Crystal & Symmetry & Theory & Lowest optical phonon at the zone centre (negative if imaginary) [cm⁻¹] \\
\hline
MnBi$_{2}$Se$_{2}$Te$_{2}$ & R$\bar{3}$m & LDA & 36.05 \\
Ga$_{3}$Al$_{2}$As$_{2}$Sb$_{3}$ & Cm & MACE-MPA-0 (machine-learned potential) & 49.19 \\
GaAlS$_{3}$ & C2/m & PBEsol & -29.90 \\
Ta2WN3 & P-62m & PBEsol & 147.2 \\